Relaxed structures from a DFT study of B on Si's site next to Mg on Si's site in SiC (P63mc)

They can include metastable forms and reference structures, such as a clean host or a free molecule. Learned potentials proposed many of the starting structures, and made any amorphous part.

A periodic cell (BC200MgSi198, net moment 3 μB), relaxed in HSE06:
400
Lattice="15.3638 0 0 -7.6819 13.3055 0 0 0 20.1123" pbc="T T T"
Si 6.145 -0.001 -0.001
Si 9.218 0 -0.001
Si -1.537 2.661 -0.001
Si 1.536 2.66 0
Si 4.608 2.661 0
Si 7.682 2.661 0
Si 10.754 2.661 -0.001
Si -3.074 5.322 -0.002
Si -0.001 5.322 -0.001
Si 3.073 5.323 -0.001
Si 6.146 5.323 -0.001
Si -1.537 7.983 -0.001
Si 1.536 7.983 -0.001
Si 4.61 7.984 -0.002
Si -3.074 10.644 -0.002
Si 0 10.644 -0.002
Si 3.073 10.644 -0.002
C 9.218 0 1.885
C 12.29 -0.001 1.884
C -1.537 2.66 1.885
C 1.536 2.659 1.887
C 4.607 2.66 1.887
C 7.681 2.661 1.885
C 10.754 2.661 1.885
C -3.074 5.322 1.885
C -0.001 5.322 1.884
C 3.072 5.323 1.884
C 6.145 5.322 1.885
C 9.218 5.322 1.885
C -1.538 7.983 1.885
C 1.536 7.983 1.885
C 4.609 7.983 1.885
C 7.681 7.982 1.882
C 10.754 7.982 1.883
C -3.074 10.644 1.885
C -0.001 10.643 1.884
C 3.072 10.644 1.885
C 6.144 10.644 1.881
C 9.217 10.643 1.883
C -4.61 13.304 1.884
C -1.538 13.304 1.886
C 7.681 13.304 1.884
Si -0.002 1.772 2.514
Si 3.072 1.77 2.516
Si 6.145 1.774 2.513
Si 9.218 1.774 2.514
Si 12.29 1.773 2.513
Si -1.538 4.434 2.514
Si 1.536 4.436 2.511
Si 4.609 4.436 2.512
Si 7.681 4.435 2.514
Si 10.754 4.435 2.514
Si -3.075 7.096 2.515
Si -0.001 7.096 2.513
Si 3.073 7.097 2.513
Si 6.145 7.096 2.514
Si 9.217 7.096 2.514
Si -4.61 9.755 2.511
Si -1.537 9.756 2.513
Si 1.536 9.757 2.514
Si 4.609 9.757 2.515
Si 7.678 9.755 2.509
Si -6.146 12.418 2.513
Si -3.076 12.417 2.515
Si 0 12.417 2.512
Si 3.072 12.418 2.513
Si 6.144 12.416 2.511
C -0.001 1.77 4.406
C 3.072 1.767 4.413
C 6.144 1.773 4.405
C 9.217 1.773 4.406
C 12.29 1.773 4.405
C -1.537 4.434 4.406
C 1.536 4.437 4.401
C 4.608 4.436 4.403
C 7.681 4.434 4.406
C 10.753 4.434 4.406
C -3.076 7.096 4.407
C -0.001 7.096 4.404
C 3.072 7.097 4.405
C 6.145 7.097 4.406
C 9.217 7.096 4.406
C -4.612 9.755 4.401
C -1.538 9.756 4.405
C 1.535 9.758 4.406
C 4.609 9.758 4.407
C 7.675 9.753 4.396
C -6.147 12.416 4.405
C -3.076 12.416 4.411
C 0 12.416 4.403
C 3.071 12.418 4.404
C 6.142 12.415 4.402
Si 9.218 -0.001 5.025
Si 1.534 2.664 5.018
Si 4.608 2.663 5.021
Si 7.681 2.661 5.027
Si 10.754 2.661 5.027
Si 13.826 2.659 5.027
Si -0.001 5.323 5.025
Si 3.072 5.324 5.025
Si 6.145 5.324 5.027
Si 9.217 5.322 5.028
Si 12.289 5.322 5.028
Si -1.538 7.982 5.026
Si 1.536 7.984 5.027
Si 4.609 7.984 5.028
Si 7.682 7.984 5.031
Si 10.75 7.984 5.033
Si -3.076 10.639 5.025
Si -0.002 10.643 5.028
Si 3.073 10.644 5.028
Si 6.147 10.643 5.033
Si 9.209 10.637 5.013
Si -4.613 13.295 5.04
Si -1.536 13.303 5.021
Si 4.608 13.303 5.025
Si 7.677 13.297 5.024
C 1.536 2.671 6.9
C 4.607 2.668 6.905
C 7.68 2.66 6.914
C 10.754 2.66 6.913
C 13.827 2.658 6.915
C 0 5.324 6.911
C 3.072 5.325 6.912
C 6.146 5.325 6.913
C 9.217 5.322 6.913
C 12.289 5.322 6.915
C -1.536 7.981 6.911
C 1.536 7.985 6.913
C 4.609 7.985 6.913
C 7.683 7.986 6.917
C 10.748 7.986 6.919
C -3.076 10.636 6.911
C -0.004 10.644 6.915
C 3.072 10.645 6.915
C 6.15 10.644 6.92
C 9.199 10.63 6.878
C -1.533 13.3 6.905
C 1.536 13.304 6.912
C 4.607 13.303 6.911
C 7.673 13.29 6.908
C -4.616 13.288 6.961
Si 1.508 0.901 7.518
Si 4.624 0.897 7.529
Si 7.683 0.886 7.54
Si 10.755 0.885 7.539
Si 13.826 0.88 7.54
Si 9.218 3.549 7.542
Si 12.29 3.547 7.542
Si -0.003 3.552 7.539
Si 3.072 3.552 7.537
Si 6.147 3.553 7.541
Si -1.537 6.208 7.54
Si 1.536 6.212 7.541
Si 4.61 6.213 7.542
Si 7.684 6.216 7.543
Si 10.751 6.213 7.544
Si -3.073 8.861 7.543
Si -0.001 8.869 7.542
Si 3.073 8.871 7.542
Si 6.147 8.871 7.546
Si -4.644 11.467 7.543
Si -1.547 11.527 7.54
Si 1.535 11.53 7.542
Si 4.614 11.529 7.544
Si 9.213 8.887 7.571
Si 7.7 11.512 7.576
C 7.7 0.887 9.433
C 10.757 0.887 9.432
C 13.819 0.875 9.431
C 1.34 1.001 9.368
C 4.769 0.985 9.383
C 12.291 3.548 9.434
C -0.013 3.57 9.432
C 3.072 3.556 9.432
C 6.159 3.575 9.434
C 9.22 3.551 9.434
C -1.537 6.207 9.432
C 1.537 6.214 9.434
C 4.61 6.215 9.434
C 7.693 6.23 9.433
C 10.748 6.22 9.434
C -3.058 8.837 9.433
C 0.001 8.869 9.434
C 3.074 8.871 9.434
C 6.144 8.87 9.435
C -4.75 11.169 9.401
C -1.565 11.526 9.435
C 1.534 11.529 9.435
C 4.625 11.527 9.435
C 9.216 8.958 9.464
C 7.781 11.465 9.473
Mg -4.649 13.199 9.989
Si 1.527 2.697 10.067
Si 4.617 2.693 10.066
Si 7.685 2.666 10.056
Si 10.755 2.662 10.055
Si 13.829 2.656 10.055
Si -0.002 5.335 10.058
Si 3.075 5.333 10.056
Si 6.155 5.348 10.058
Si 9.219 5.33 10.054
Si 12.286 5.328 10.054
Si -1.528 7.973 10.059
Si 1.54 7.988 10.056
Si 4.613 7.99 10.056
Si 7.698 8.02 10.057
Si 10.732 8.01 10.053
Si -3.093 10.598 10.068
Si -0.008 10.641 10.056
Si 3.081 10.643 10.055
Si 6.187 10.642 10.053
B 9.188 10.627 10.08
Si 7.668 13.242 10.066
Si -1.515 13.294 10.068
Si 1.546 13.299 10.059
Si 4.605 13.293 10.058
C 9.213 10.638 11.823
C 6.154 -0.001 11.949
C 9.222 -0.001 11.944
C 12.29 -0.001 11.943
C -1.534 2.66 11.94
C 1.536 2.668 11.946
C 4.612 2.67 11.948
C 7.682 2.662 11.942
C 10.755 2.661 11.941
C -3.073 5.323 11.94
C 0 5.325 11.943
C 3.074 5.326 11.943
C 6.148 5.329 11.943
C 9.219 5.323 11.94
C -4.609 7.984 11.939
C -1.533 7.981 11.943
C 1.537 7.984 11.942
C 4.61 7.985 11.942
C 7.682 7.985 11.941
C -3.071 10.638 11.946
C -0.001 10.644 11.942
C 3.074 10.645 11.942
C 6.145 10.644 11.94
C 7.677 13.303 11.945
C 3.075 0.001 12.147
Si -4.639 9.768 12.536
Si 7.703 9.769 12.536
Si -6.174 12.369 12.546
Si 0 1.77 12.569
Si 3.074 1.803 12.588
Si 6.148 1.777 12.574
Si 9.22 1.775 12.571
Si 12.292 1.773 12.569
Si -1.537 4.436 12.568
Si 1.536 4.444 12.575
Si 4.613 4.446 12.574
Si 7.684 4.439 12.57
Si 10.755 4.437 12.569
Si -3.076 7.099 12.567
Si 0.001 7.098 12.574
Si 3.075 7.101 12.571
Si 6.15 7.104 12.57
Si 9.218 7.101 12.565
Si -1.535 9.752 12.573
Si 1.538 9.758 12.57
Si 4.614 9.759 12.568
Si -3.045 12.4 12.587
Si 0.008 12.416 12.576
Si 3.075 12.417 12.573
Si 6.142 12.412 12.571
C -4.615 9.761 14.445
C 7.687 9.76 14.445
C 0.002 1.774 14.462
C 3.074 1.786 14.482
C 6.146 1.775 14.465
C 9.219 1.774 14.463
C 12.292 1.774 14.461
C -1.536 4.436 14.461
C 1.536 4.439 14.465
C 4.611 4.44 14.465
C 7.682 4.436 14.462
C 10.755 4.435 14.461
C -3.073 7.097 14.46
C 0.001 7.097 14.464
C 3.073 7.098 14.463
C 6.146 7.099 14.462
C 9.219 7.096 14.458
C -1.535 9.755 14.463
C 1.537 9.758 14.462
C 4.61 9.758 14.461
C -6.15 12.408 14.459
C -3.062 12.414 14.48
C 0.004 12.418 14.465
C 3.074 12.418 14.464
C 6.143 12.419 14.461
Si 6.153 0.001 15.09
Si 9.221 0 15.085
Si 12.292 0 15.083
Si -1.536 2.662 15.082
Si 1.532 2.667 15.09
Si 4.614 2.668 15.091
Si 7.684 2.663 15.084
Si 10.756 2.662 15.083
Si -3.073 5.324 15.081
Si -0.001 5.324 15.085
Si 3.074 5.325 15.086
Si 6.148 5.327 15.084
Si 9.219 5.324 15.081
Si -4.611 7.987 15.074
Si -1.537 7.982 15.084
Si 1.537 7.984 15.084
Si 4.611 7.985 15.083
Si 7.684 7.989 15.074
Si -3.076 10.635 15.081
Si 0.001 10.643 15.085
Si 3.075 10.644 15.083
Si 6.151 10.642 15.075
Si 9.217 10.637 15.08
Si -4.611 13.303 15.075
Si 7.68 13.304 15.079
C 0.001 0 16.967
C 3.072 -0.001 16.965
C 6.147 0.001 16.974
C 9.219 0 16.971
C 12.291 0 16.969
C -1.536 2.661 16.969
C 1.535 2.662 16.974
C 4.611 2.663 16.974
C 7.683 2.662 16.971
C 10.755 2.661 16.969
C -3.073 5.322 16.968
C 0 5.322 16.971
C 3.073 5.323 16.971
C 6.146 5.323 16.97
C 9.219 5.323 16.968
C -4.609 7.985 16.964
C -1.537 7.983 16.97
C 1.537 7.984 16.97
C 4.609 7.984 16.969
C 7.683 7.985 16.964
C -6.145 10.644 16.968
C -3.074 10.642 16.968
C 0 10.644 16.97
C 3.073 10.644 16.969
C 6.147 10.644 16.964
Si 1.537 0.886 17.597
Si 4.608 0.887 17.598
Si 7.683 0.888 17.601
Si 10.756 0.887 17.598
Si 13.828 0.887 17.597
Si -0.001 3.549 17.6
Si 3.073 3.549 17.6
Si 6.147 3.55 17.601
Si 9.219 3.549 17.598
Si 12.291 3.549 17.597
Si -1.537 6.209 17.598
Si 1.536 6.21 17.599
Si 4.61 6.211 17.598
Si 7.683 6.211 17.595
Si 10.755 6.21 17.595
Si -3.074 8.869 17.597
Si 0 8.87 17.599
Si 3.073 8.87 17.598
Si 6.147 8.871 17.595
Si 9.219 8.87 17.595
Si -4.61 11.531 17.596
Si -1.537 11.53 17.598
Si 1.537 11.531 17.598
Si 4.611 11.531 17.595
Si 7.682 11.53 17.595
C 1.536 0.886 19.489
C 4.608 0.887 19.49
C 7.682 0.887 19.492
C 10.755 0.887 19.49
C 13.828 0.887 19.489
C 0 3.548 19.492
C 3.072 3.548 19.492
C 6.145 3.548 19.492
C 9.218 3.548 19.49
C 12.291 3.548 19.49
C -1.537 6.209 19.49
C 1.536 6.209 19.49
C 4.609 6.209 19.49
C 7.682 6.209 19.488
C 10.755 6.209 19.488
C -3.074 8.87 19.489
C -0.001 8.87 19.49
C 3.073 8.87 19.49
C 6.146 8.87 19.487
C 9.218 8.87 19.488
C -4.61 11.531 19.488
C -1.537 11.531 19.49
C 1.536 11.531 19.49
C 4.609 11.531 19.487
C 7.681 11.531 19.487
Si 0 -0.001 20.11
Si 3.072 -0.001 20.11
Si 12.291 -0.001 20.11
Si 9.218 5.323 20.11
Si -4.61 7.982 20.11
Si 7.682 7.983 20.109
Si -6.146 10.644 20.109
Si 6.145 10.644 20.108

A periodic cell (BC200MgSi198, charge -1, net moment 2 μB), relaxed in HSE06:
400
Lattice="15.3638 0 0 -7.6819 13.3055 0 0 0 20.1123" pbc="T T T"
Si 9.218 0 -0.001
Si 15.362 0 -0.001
Si -1.537 2.661 -0.001
Si 1.535 2.66 -0.001
Si 7.682 2.661 -0.002
Si 10.754 2.661 -0.001
Si -3.074 5.322 -0.001
Si -0.001 5.321 -0.002
Si 3.072 5.322 -0.002
Si -1.538 7.984 -0.001
Si 4.609 7.984 -0.002
Si -0.001 10.645 -0.002
C 3.072 0 1.884
C 6.144 0 1.885
C 9.218 0 1.885
C 12.291 0 1.885
C 15.362 0.001 1.884
C -1.537 2.661 1.886
C 1.535 2.661 1.885
C 4.608 2.662 1.883
C 7.682 2.662 1.884
C 10.754 2.661 1.885
C -3.074 5.322 1.886
C 0 5.321 1.884
C 3.073 5.322 1.884
C 6.145 5.322 1.885
C 9.217 5.322 1.884
C -1.537 7.984 1.886
C 1.537 7.983 1.882
C 4.609 7.983 1.885
C 7.68 7.982 1.881
C 10.753 7.983 1.884
C -3.074 10.645 1.883
C -0.001 10.644 1.885
C 3.073 10.645 1.884
C 6.144 10.645 1.883
C 9.216 10.644 1.883
Si -0.001 1.773 2.516
Si 3.072 1.774 2.514
Si 6.145 1.775 2.512
Si 9.218 1.774 2.515
Si 12.291 1.774 2.515
Si -1.537 4.435 2.515
Si 1.536 4.435 2.514
Si 4.609 4.435 2.514
Si 7.681 4.435 2.514
Si 10.754 4.435 2.515
Si -3.075 7.096 2.514
Si 0.001 7.096 2.511
Si 3.073 7.096 2.514
Si 6.146 7.096 2.516
Si 9.216 7.096 2.512
Si -4.61 9.758 2.512
Si -1.54 9.759 2.516
Si 1.538 9.757 2.511
Si 4.61 9.758 2.515
Si 7.679 9.756 2.51
Si -6.148 12.419 2.513
Si -3.075 12.417 2.515
Si 0 12.419 2.513
Si 3.072 12.418 2.515
Si 6.145 12.418 2.516
C -0.001 1.772 4.408
C 3.072 1.774 4.405
C 6.145 1.777 4.4
C 9.218 1.774 4.406
C 12.291 1.774 4.406
C -1.537 4.435 4.407
C 1.537 4.435 4.405
C 4.61 4.435 4.406
C 7.681 4.435 4.405
C 10.754 4.436 4.406
C -3.076 7.097 4.405
C 0.004 7.095 4.399
C 3.075 7.096 4.405
C 6.147 7.096 4.408
C 9.214 7.095 4.401
C -4.611 9.758 4.402
C -1.541 9.76 4.409
C 1.54 9.756 4.4
C 4.611 9.758 4.406
C 7.676 9.754 4.396
C -6.148 12.418 4.401
C -3.075 12.418 4.408
C 0 12.419 4.402
C 3.073 12.418 4.406
C 6.145 12.418 4.407
Si 3.069 -0.001 5.028
Si 6.144 0.004 5.022
Si 9.217 -0.001 5.029
Si 12.291 -0.001 5.03
Si -1.537 2.66 5.03
Si 1.536 2.661 5.028
Si 4.609 2.66 5.029
Si 7.681 2.662 5.027
Si 10.754 2.661 5.029
Si -3.074 5.324 5.029
Si 0.001 5.322 5.026
Si 3.074 5.322 5.028
Si 6.146 5.323 5.03
Si 9.217 5.323 5.028
Si -1.533 7.982 5.017
Si 1.539 7.983 5.026
Si 4.611 7.984 5.029
Si 7.683 7.986 5.035
Si 10.746 7.985 5.024
Si -3.081 10.647 5.041
Si 0.004 10.642 5.022
Si 3.075 10.644 5.028
Si 6.148 10.644 5.034
Si 9.21 10.64 5.015
Si 7.682 13.301 5.035
C 3.066 0 6.909
C 6.143 0.009 6.896
C 9.217 0 6.914
C 12.292 0 6.913
C -1.536 2.66 6.916
C 1.536 2.663 6.912
C 4.608 2.658 6.915
C 7.682 2.663 6.911
C 10.754 2.662 6.914
C -3.074 5.325 6.915
C 0.003 5.322 6.911
C 3.075 5.322 6.913
C 6.147 5.323 6.915
C 9.217 5.324 6.912
C -1.524 7.978 6.894
C 1.541 7.982 6.911
C 4.612 7.983 6.914
C 7.686 7.988 6.92
C 10.738 7.985 6.904
C -3.085 10.65 6.949
C 0.009 10.638 6.895
C 3.078 10.644 6.912
C 6.151 10.645 6.918
C 9.2 10.635 6.878
C 7.683 13.299 6.921
Si 1.533 0.889 7.547
Si 4.605 0.877 7.541
Si 7.679 0.888 7.544
Si 10.755 0.886 7.544
Si 13.831 0.882 7.547
Si 0.001 3.548 7.542
Si 3.073 3.547 7.543
Si 6.145 3.547 7.544
Si 12.291 3.549 7.544
Si 9.218 3.551 7.542
Si -1.533 6.209 7.54
Si 1.539 6.209 7.542
Si 4.611 6.21 7.544
Si 7.684 6.216 7.546
Si 10.75 6.217 7.542
Si -3.071 8.845 7.51
Si 0.003 8.872 7.536
Si 3.077 8.871 7.543
Si 6.148 8.872 7.549
Si -4.671 11.529 7.545
Si -1.511 11.545 7.543
Si 1.54 11.529 7.545
Si 4.617 11.53 7.545
Si 9.214 8.897 7.579
Si 7.699 11.519 7.575
C 1.519 0.914 9.435
C 4.595 0.863 9.433
C 7.692 0.91 9.435
C 10.759 0.889 9.435
C 13.836 0.877 9.435
C -0.001 3.55 9.433
C 3.074 3.549 9.435
C 6.143 3.549 9.435
C 9.222 3.556 9.433
C 12.292 3.551 9.435
C -1.523 6.19 9.432
C 1.542 6.209 9.434
C 4.612 6.211 9.435
C 7.687 6.227 9.436
C 10.743 6.216 9.433
C -3.073 8.634 9.352
C 0.007 8.87 9.429
C 3.08 8.869 9.434
C 6.145 8.87 9.436
C 1.571 11.528 9.435
C 4.636 11.531 9.435
C -4.988 11.586 9.397
C -1.391 11.609 9.361
C 9.21 8.99 9.474
C 7.76 11.486 9.466
Mg -3.141 10.675 10.039
Si 0.009 10.655 10.05
Si 9.22 -0.001 10.053
Si 4.605 2.649 10.055
Si -1.533 2.655 10.055
Si 1.534 2.671 10.06
Si 7.684 2.671 10.058
Si 10.756 2.663 10.056
Si -3.076 5.33 10.057
Si 0.01 5.317 10.059
Si 3.078 5.323 10.056
Si 6.15 5.33 10.056
Si 9.209 5.329 10.06
Si -1.508 7.965 10.069
Si 1.543 7.985 10.055
Si 4.616 7.986 10.056
Si 7.703 8.023 10.056
Si 10.695 8.015 10.076
Si 3.097 10.644 10.057
Si 6.188 10.642 10.059
B 9.196 10.63 10.085
Si -4.652 13.303 10.072
Si -1.528 13.301 10.052
Si 4.616 13.303 10.054
Si 7.697 13.272 10.055
C 9.213 10.642 11.83
C 0 0 11.941
C 3.07 0 11.95
C 9.217 0 11.941
C 12.291 0 11.941
C -1.536 2.662 11.941
C 1.536 2.664 11.944
C 4.608 2.658 11.942
C 7.681 2.663 11.944
C 10.754 2.662 11.942
C -3.074 5.326 11.942
C 0.002 5.323 11.944
C 3.074 5.323 11.943
C 6.146 5.323 11.942
C 9.216 5.324 11.945
C -1.535 7.985 11.948
C 1.537 7.984 11.942
C 4.61 7.983 11.942
C 7.681 7.984 11.943
C -0.003 10.643 11.942
C 3.077 10.643 11.943
C 6.147 10.643 11.943
C -1.54 13.303 11.943
C 10.749 7.986 11.952
C -3.088 10.639 12.104
Si 7.709 9.773 12.537
Si -6.147 12.384 12.536
Si 0.002 1.769 12.566
Si 3.07 1.768 12.572
Si 6.144 1.767 12.569
Si 9.217 1.773 12.568
Si 12.291 1.773 12.568
Si -1.537 4.436 12.568
Si 1.537 4.435 12.573
Si 4.61 4.433 12.568
Si 7.681 4.436 12.572
Si 10.754 4.438 12.569
Si -3.078 7.105 12.569
Si -0.001 7.099 12.573
Si 3.074 7.098 12.569
Si 6.149 7.101 12.567
Si 9.215 7.102 12.572
Si -4.631 9.781 12.563
Si -1.557 9.769 12.583
Si 1.533 9.761 12.567
Si 4.615 9.758 12.568
Si -3.078 12.401 12.585
Si -0.006 12.415 12.567
Si 3.073 12.418 12.567
Si 6.149 12.416 12.564
C 7.683 9.76 14.448
C -6.146 12.409 14.449
C 0 1.774 14.461
C 3.07 1.776 14.464
C 6.146 1.776 14.463
C 9.218 1.774 14.462
C 12.29 1.775 14.461
C -1.537 4.436 14.462
C 1.536 4.436 14.465
C 4.609 4.435 14.462
C 7.681 4.435 14.464
C 10.754 4.436 14.462
C -3.075 7.1 14.465
C 0.001 7.095 14.465
C 3.073 7.096 14.463
C 6.145 7.096 14.462
C 9.215 7.093 14.464
C -1.524 9.749 14.483
C -4.636 9.751 14.476
C 1.538 9.758 14.462
C 4.609 9.757 14.462
C -3.074 12.437 14.484
C -0.002 12.418 14.465
C 3.072 12.419 14.462
C 6.144 12.419 14.459
Si 6.142 0.002 15.088
Si 12.292 -0.001 15.079
Si -1.536 2.661 15.08
Si 1.535 2.66 15.082
Si 4.608 2.66 15.081
Si 7.68 2.661 15.082
Si 10.754 2.661 15.081
Si -3.074 5.326 15.081
Si -0.001 5.323 15.083
Si 3.073 5.322 15.082
Si 6.145 5.324 15.081
Si 9.217 5.323 15.082
Si -1.536 7.985 15.088
Si 1.536 7.985 15.082
Si 4.61 7.984 15.081
Si 7.682 7.989 15.075
Si 10.747 7.988 15.084
Si -3.081 10.643 15.063
Si 0 10.642 15.088
Si 3.073 10.644 15.08
Si 6.15 10.643 15.073
Si 9.212 10.642 15.085
Si -7.678 13.3 15.073
Si -4.614 13.304 15.081
Si 1.534 13.304 15.081
C -0.001 0 16.965
C 3.067 0.001 16.972
C 6.147 0.002 16.975
C 9.218 0 16.97
C 12.29 0 16.968
C -1.537 2.661 16.968
C 1.535 2.661 16.97
C 4.608 2.661 16.97
C 7.682 2.661 16.97
C 10.754 2.661 16.969
C -3.074 5.322 16.97
C -0.001 5.322 16.971
C 3.072 5.322 16.97
C 6.144 5.322 16.969
C 9.218 5.322 16.97
C -1.537 7.98 16.976
C 1.536 7.984 16.97
C 4.608 7.983 16.969
C 7.681 7.985 16.966
C 10.753 7.981 16.973
C -3.076 10.644 16.965
C 0.002 10.646 16.975
C 3.072 10.645 16.969
C 6.145 10.645 16.965
C 9.213 10.646 16.975
Si 1.534 0.886 17.597
Si 4.606 0.885 17.596
Si 7.682 0.887 17.599
Si 10.754 0.887 17.596
Si 13.828 0.886 17.594
Si -0.001 3.548 17.597
Si 3.071 3.547 17.597
Si 6.145 3.548 17.597
Si 9.217 3.548 17.597
Si 12.29 3.548 17.596
Si -1.538 6.209 17.6
Si 1.535 6.209 17.597
Si 4.609 6.21 17.597
Si 7.681 6.211 17.594
Si 10.754 6.21 17.598
Si -3.075 8.872 17.595
Si -0.002 8.871 17.598
Si 3.072 8.871 17.596
Si 6.145 8.872 17.594
Si 9.217 8.872 17.596
Si -4.611 11.53 17.594
Si -1.54 11.53 17.595
Si 1.536 11.532 17.599
Si 4.61 11.531 17.594
Si 7.68 11.532 17.597
C 1.534 0.887 19.491
C 4.608 0.887 19.49
C 7.682 0.887 19.492
C 10.754 0.887 19.49
C 13.826 0.887 19.488
C -0.001 3.548 19.49
C 3.071 3.548 19.49
C 6.145 3.548 19.49
C 9.218 3.548 19.49
C 12.29 3.548 19.49
C -1.537 6.208 19.492
C 1.536 6.209 19.49
C 4.608 6.209 19.49
C 7.681 6.209 19.488
C 10.754 6.208 19.491
C -3.074 8.87 19.49
C 0 8.87 19.491
C 3.073 8.871 19.489
C 6.145 8.871 19.488
C 9.217 8.87 19.49
C -4.61 11.532 19.489
C -1.538 11.531 19.49
C 1.536 11.532 19.492
C 4.608 11.532 19.488
C 7.679 11.533 19.49
Si 3.071 -0.001 20.11
Si 6.144 -0.001 20.11
Si 12.291 0 20.11
Si 4.608 2.661 20.11
Si 6.145 5.322 20.11
Si 9.217 5.322 20.11
Si -4.61 7.983 20.11
Si 1.536 7.983 20.11
Si 7.681 7.983 20.109
Si -6.147 10.645 20.109
Si -3.074 10.645 20.109
Si 3.073 10.645 20.11
Si 6.144 10.645 20.109
